Calculated properties

Within HSE, Rh2P2SeS (No. 4) is found to have a cell volume per atom of 15.5 Å³/atom.

Within r2SCAN+D4, a 2D slab of In2Po5 (No. 12) (2 layers thick) is found to have a directional harmonic mean hole mass ⟨1/m_h*⟩⁻¹ of 0.414 m_e.

Within HSE, a (110)-oriented surface of Mg2AuAg (No. 225) (slab thickness = 13.8 Å) is found to have a computed E_gap of 0.00 eV.

Within HSE, ScTeSe (Cmcm) (remark: doubtful: the k-points may have missed a band edge, or a crossing of bands) is found to have an electronic DOS in a window of about ±0.4 eV centered on the Fermi energy of 0.116 states/eV per atom.